First-principles data

compound  symmetry  expt.  method  maximum polar-mode LO frequency ω_LO [cm⁻¹]
Mg2CoF6  R3, No. 146  -  r²SCAN+U and HSE06  595
rock-salt strontium oxide  -  zone-centre LO phonon 487 cm⁻¹ (cubic)  r²SCAN  470
BaEr2Se4  Pnma, No. 62  -  r²SCAN and r²SCAN+rVV10  221
BaSnSi2O6  Cmcm  -  r²SCAN  1193
Cu2InGaTe4  I-42m, No. 121  -  r²SCAN and r²SCAN+rVV10  225
BaAg2SnTeSe3  P1  -  r²SCAN and r²SCAN+rVV10  245
Cs3SbS3  P213, No. 198  -  r²SCAN and r²SCAN+rVV10  342
CaInGaF6  P312, No. 149  -  r²SCAN  513
stannite CZTS  -  -  r²SCAN  356
MgCo2V2O8  C2/m, No. 12  -  r²SCAN+U and HSE06  922
LaYV2O8  I-4m2, No. 119  -  r²SCAN  953
CeBr3  P63/m  -  r²SCAN+U and HSE06  191
SrCaNF  R3m, No. 160  -  r²SCAN  542
KLi6IrO6  R-3m, No. 166  -  r²SCAN and HSE06  727
AuInO2  R-3m, No. 166  -  r²SCAN  660
CuP2O6  C2/c  -  r²SCAN and HSE06  1368
Mg3(BO3)2  Pnnm  -  r²SCAN  1421
CaGe2F6  C2/c, No. 15  -  r²SCAN  607
BaSi2P2  P42mc, No. 105  -  r²SCAN  480
FeZr2S4  Cm  -  r²SCAN and PBEsol+U  392
SrEr2O4  Pnma, No. 62  -  r²SCAN  629
nickel metaphosphate  C2/c, No. 15  -  r²SCAN+U and HSE06  1352
Y6FeSi2S14  P3, No. 143  -  r²SCAN and HSE06  578
Sr4BiPO  I4mm, No. 107  -  r²SCAN and r²SCAN+rVV10  366